Calculated properties

HSE gives rubidium carbodiimide in C2/m, #12 a calculated bandgap of 4.23 eV.
G0W0 with spin-orbit coupling predicts that CsCd2I5 (cesium cadmium iodide) in P2_1/m, #11 has a calculated bandgap of 3.87 eV.
HSE gives CaHf4N6 (calcium hafnium nitride) in Cmcm, #63 a calculated bandgap of 1.60 eV.
evGW0 gives titanium(IV) carbonate in Pa-3, #205 a calculated bandgap of 4.99 eV.